DFT results

AlSn3Cu2 [Fmm2, orthorhombic]; r²SCAN (remark: without LO-TO splitting); maximum zone-center phonon frequency (no LO-TO splitting) 174 cm^-1
Nb2Mo3 [R-3m, rhombohedral], at p = 2 GPa; HSE; calculated E_g 0.00 eV
In2TeS [Pmn21], +2% uniaxial strain along [001], other dimensions held; r²SCAN (remark: without LO-TO splitting); maximum zone-center phonon frequency (no LO-TO splitting) 296 cm^-1
HgCd3SSe3 [Cm, monoclinic]; SevenNet-0 (machine-learned potential); bulk modulus B_0 45 GPa
TaNbCo6Al4 [I4/mmm, tetragonal]; HSE; density of electronic states g(E) within roughly 0.4 eV on either side of the Fermi level 0.342 states/eV per atom
Pt2AgAu [P2/m, monoclinic]; HSE; V/N 16.1 Å3/atom
Sr2Al3 [Fdd2, orthorhombic], in the Ca2Al3 lattice; GGA-PBEsol; bulk resistivity at room temperature 103.3 micro-ohm cm
ScAuO2 [R-3m, rhombohedral]; GGA-PBEsol; bulk modulus B_0 151 GPa